Formula & Space group & Method & Result \\
\hline
Ga2Al2BiSb3 & C2, No. 5 & DFT-PBEsol & shear modulus (Hill average) 28.18 GPa; Young's modulus (Hill average) 71.19 GPa; highest zone-centre vibration of the computed cell 308.6 cm⁻¹; energy of mixing from GaAlBi2 and GaAlSb2 in the I-42d structure 3.525 meV/atom; Poisson's ratio (Hill average) 0.263; longitudinal speed of sound in a polycrystal 4.033 km/s \\
Na3CuCl4 & I-42m, No. 121 & DFT-PBEsol & shear modulus (Hill average) 3.62 GPa; Young's modulus (Hill average) 10.31 GPa; elastic constant C11 27.36 GPa; elastic constant C12 22.41 GPa; elastic constant C13 22.30 GPa \\
In5As3S2O & Pmm2 & SevenNet-l3i5 (machine-learned potential) & shear modulus (Hill average) 12.95 GPa; Young's modulus (Hill average) 34.23 GPa; highest zone-centre vibration of the computed cell 637.7 cm⁻¹; Poisson's ratio (Hill average) 0.322; longitudinal speed of sound in a polycrystal 3.310 km/s; transverse speed of sound in a polycrystal 1.698 km/s \\
PbSnSSe & P21/m, No. 11 & PET-OMAD-S (machine-learned potential) & shear modulus (Hill average) 24.24 GPa; Young's modulus (Hill average) 62.91 GPa; Poisson's ratio (Hill average) 0.297; longitudinal speed of sound in a polycrystal 3.472 km/s; transverse speed of sound in a polycrystal 1.864 km/s; elastic Debye temperature 209.2 K \\